| formula | system | method | remark | isotropic 75As hyperfine parameter at the most spin-polarized atom in charge state -1 [MHz] |
|---|---|---|---|---|
| As dangling bond (backed by one As, one Ga and one In) with added F near the interface of Al2O3 on As-terminated In0.5Ga0.5As(001) | 0.9 Å into the In0.5Ga0.5As from interface 1, the upper As-terminated (001) face of In0.5Ga0.5As against Al2O3 | hybrid DFT (HSE06) | one site in one model; the passivant doesn't stay bonded at the defect; the defect moves or rebonds away from this site; this method missed its lab check | 213.3 |